Computed values

aluminum nitride, pair made of a substitutional Zr impurity at the Al site and H at an interstitial site (Zr_Al–Hᵢ), charge -1, spin 1/2, about Cs symmetry, nucleus: N with 4 Al at 1.83 to 1.92 Å, 3.63 Å from the atom with the most spin by HSE06 => ¹⁴N isotropic hyperfine coupling constant 10.4 MHz, axial part b of the ¹⁴N hyperfine interaction (A∥ = a_iso + 2b) 0.85 MHz, ¹⁴N nuclear quadrupole coupling constant -0.81 MHz, EFG asymmetry (Vxx − Vyy)/Vzz 0.07, ∫(ρ↑ − ρ↓) dV over the atom's Voronoi cell 0.021 electrons, site-projected net spin of s character (PAW sphere) 0.003 electrons
rhombohedral yttrium oxyfluoride, substitutional Au impurity at the Y site (AuY) by DD-RSH-CAM => zero-phonon line for hole capture in charge state -2 4.32 eV, Franck–Condon relaxation energy on hole trapping by the -2 charge state 1.64 eV, average vibrational quantum for hole capture by a center of charge -2 42 meV, lower limit of the Huang-Rhys parameter for hole capture at q = -2 39.1, classical activation energy for non-radiative capture of a hole by the defect with charge -2 1.10 eV, PL peak position for radiative hole capture by the -2 charge state 2.68 eV
SiICH₃* → CH₃* + SiI* on TiSi₂(021) (C49, Si-term., a < c < b) by optB88-vdW//rev-vdW-DF2 (remark: the same calculation in rev-vdW-DF2 missed its lab check) => activation energy from the adsorbed reactant 1.35 eV
near-interface hydrogen interstitial in SiO₂/4H-SiC(112̄0), in a-SiO₂, 1.8 Å from interface 1, nearest neighbours 1 O (q = +1) and 1 O (q = -1), EF at the top of the 4H-SiC valence band, vs. H₂ molecules by r2SCAN (remark: one site in one model; the H stays a proton, with its electrons on the stack's own atoms; not checked against measurements) => E_form(q = 0) -0.65 eV, E_form(q = -1) 0.45 eV
AlH(CH₃)₂/NiAl(110) (Al/Ni termination, Cp precoverage 2.4 nm⁻²), supercell area of 1.64 nm² by optB88-vdW//rev-vdW-DF2 (remark: the same calculation in rev-vdW-DF2 missed its lab check on clean surfaces; the layer rearranges into a higher form than its reference, and a lower one may exist; the search may have missed a lower arrangement of the layer; the clean surface's cell may differ in width) => shift in adsorption energy vs. the clean surface (positive if weaker) -0.01 eV
a-Ga-Zn-O (cation ratio Ga:Zn = 1:1), O atom (bonded to 4 Zn; 3.96 Å from the defect) at an O vacancy (charge +2; the missing O was bonded to 4 Zn; nearest metals Zn at 1.8 Å, Zn at 2.1 Å, Zn at 2.4 Å, Zn at 2.5 Å and Ga at 3.0 Å) by r2SCAN (remark: not checked against measurements; a learned potential made the glass; without the cell's charged background, about 0.2 eV higher per unit of positive charge; with the core hole its sign may differ) => initial-state O 1s binding energy relative to the average for oxygen in the defect-free film -0.16 eV, initial-state O 1s core-level shift (CLS) from the same atom's binding energy in the pristine structure -0.01 eV
a-In–Ga–Zn–O with cation ratio In:Ga:Zn = 1:4:1, O atom (bonded to 1 In and 2 Ga at 1.82 to 2.17 Å), undefected host, quenched structure no. 3 by r²SCAN with semicore states (remark: such values missed their lab check; a learned potential made the glass) => C_Q (e²qQ/h) of ¹⁷O 4.35 MHz
reaction Rh(acac)(CO)2* + O* → Rh(CH3C(O)CHC(CH2)O)(CO)2* + OH* on Rh(211) precovered with 7.9 O per nm², 1.78 nm² cell, acac: acetylacetonate by rev-vdW-DF2 (remark: this method missed its lab check on clean surfaces' barriers; the barrier may be too high, as the path starts above the reactants' lowest state; the layer rearranges into a higher form than its reference, and a lower one may exist; it binds differently on the clean surface; the clean surface's cell may differ in width) => ETS(covered) − ETS(clean), both relative to the gas phase 3.49 eV
the reaction SiH3N(CH3)2* → N(CH3)2* + SiH3* on Si-terminated MnP-type RhSi(011) (axes b < a < c) precovered with 3.8 N(CH3)2 per nm², 1.58 nm² cell by harmonic transition-state theory on r²SCAN+rVV10//rev-vdW-DF2 (remark: the same calculation in rev-vdW-DF2 missed its lab check on clean surfaces' barriers; an adsorbed state may be short-lived; it may split as it lands; the layer rearranges into a higher form than its reference, and a lower one may exist; only an estimate, as no saddle converged; may be too fast, as any rise to the separated fragments isn't counted) => log10 of the rate constant of the forward reaction in s⁻¹ at 200 °C 10.0, log10 of the rate constant of the forward reaction in s⁻¹ at 300 °C 10.2, log10 of the rate constant of the forward reaction in s⁻¹ at 400 °C 10.3
uncovered (111) face of In₂O₃ in its bixbyite form, Ta atom (in Cl4Ta; bonded to 4 Cl, and to 2 O of the surface) of reacted TaCl5 (split into Cl4Ta (on In and O) and Cl (on In)), surface coverage 0.56 nm⁻² by HSE06 ΔSCF on r²SCAN+rVV10 geometries (remark: not checked against measurements; other products may be lower; less sure for a transition metal in a compound) => XPS chemical shift of Ta 4f7/2 vs. Ta bonded to 5 Cl in TaCl₅(g) -2.39 eV
gaseous CO(OH)2, name: carbonic acid by G0W0@ωB97X-D3(BJ)//ωB97X-D3(BJ) (remark: not checked against measurements) => EB of occupied level 9 (numbered from the HOMO, degenerate levels grouped) 22.9 eV, EB of occupied level 10 (numbered from the HOMO, degenerate levels grouped) 32.1 eV, EB of occupied level 11 (numbered from the HOMO, degenerate levels grouped) 33.5 eV, EB of occupied level 12 (numbered from the HOMO, degenerate levels grouped) 35.9 eV
V_O near the HfO₂/GaN(0001) interface, 1.9 Å inside the a-HfO₂ layer, measured from interface 2 with the N-face (0001̄) of GaN, site bonded to 2 Hf atoms by HSE06 (remark: one site in one model; one charge is only metastable; this method missed its lab check; includes rebonding) => vertical trap level above EV of GaN, charge state 0 → +1 2.43 eV, relaxation energy after the vertical transition from charge 0 to +1 0.94 eV, 1D configuration coordinate offset ΔQ, charge states +1/0 9.5 amu^½ Å
a-Ga-Zn-O (cation ratio Ga:Zn = 1:2), O atom (bonded to 2 Ga and 1 Zn; 3.83 Å from the defect) at interstitial H (charge -1; as a hydroxyl; nearest metals Zn at 2.3 Å, Zn at 2.4 Å, Zn at 2.6 Å, Zn at 2.7 Å and Ga at 3.0 Å) by r2SCAN (remark: not checked against measurements; a learned potential made the glass; metals trap two of the electrons, and in HSE06 such forms are almost never as stable as charge +1; includes a lasting rearrangement of the glass; without the cell's charged background, about 0.2 eV higher per unit of positive charge; with the core hole its sign may differ) => initial-state O 1s binding energy relative to the average for oxygen in the defect-free film -0.19 eV, initial-state O 1s core-level shift (CLS) from the same atom's binding energy in the pristine structure 0.01 eV
monoclinic hafnia (#14), pair made of a substitutional Si impurity at the Hf site and a substitutional W impurity at the Hf site (SiHf–WHf), μ_tot(q = +1) = 1 μB, μ_tot(q = 0) = 2 μB, q = +1 in a metastable atomic configuration by r²SCAN + one-dimensional multiphonon theory with HSE06 coupling (remark: the carrier changes its orbital on the way; the host also self-traps holes; from an extrapolated curve; other routes probably dominate; such values missed their lab check badly, and real capture can be far faster) => σp (direct multiphonon, 300 K, q = 0) 4.2e-24 cm²
polar orthorhombic (Pca21) HfO2 with Lu on 6.25% of the cation sites and compensating vacancies on 1.56% of the O sites, (001) film at -2% biaxial strain, one quasi-random Hf30Lu2O63 cell, uniform polarization reversal with oxygen crossing the cation planes, through Pbcm by r²SCAN+rVV10 (remark: not checked against measurements) => polarization reversal barrier 148.5 meV per formula unit, ΔE between final and initial polarization states, E_final − E_initial, with dopants kept on their original sites 2.1 meV per formula unit, spontaneous polarisation along c, taken as half the switched charge 66.6 μC/cm2
ZrO₂(1̄11) (monoclinic, hydroxylated, bridging OH at 4.5 nm⁻²), C atom (bonded to 3 H and N; one of 6 alike) of intact adsorbed ZrCp(NMe2)3, surface coverage 0.75 nm⁻² by r²SCAN+rVV10 (remark: partly dissociated, with a bond stretched by over 18%; a bond of the surface opens) => length of the C–H bond 1.09 Å, length of the C–N bond 1.47 Å, z − z(top heavy atom of the adsorbate-free surface) 1.4 Å